We ran MGGAC on B4As3P (P-43m) and found that its electron effective mass m* is 0.30 m_e.
We ran DFT-LDA on GaIrTiMg (F-43m) and found that its formation energy from the elements is -0.6 eV atom⁻¹.
We ran r²SCAN on SnCaSe2 (R-3m) and found that its formation energy from the elements is -1.3 eV atom⁻¹.
When CuZnBa (P-6m2) is calculated with DFT-LDA, the average volume per atom is 24 Å3/atom.